Crystal, System, Theory, Remark, "Core-level Ru 3d5/2 binding energy (from the Fermi level, calibrated to one measured line) [eV]", Core-level Ru 3d5/2 binding-energy shift (relative to the substrate's own line) [eV], Initial-state part of the Ru 3d5/2 shift (relative to the substrate's own line) [eV], Final-state (screening) part of the Ru 3d5/2 shift (relative to the substrate's own line) [eV]
"H-covered Ru(0001) (θ = 1 ML, fcc sites)", "surface Ru atom (bonded to 2 H and 9 Ru, and to S of the adsorbate; 0.1 Å above the adsorbate-free surface's top heavy atom; one of 2 alike) beside intact adsorbed SO2, θ = 0.99 nm⁻²", r2SCAN ΔSCF on r2SCAN+rVV10 geometries, a bond of the surface opens, 279.80, -0.19, -0.25, 0.06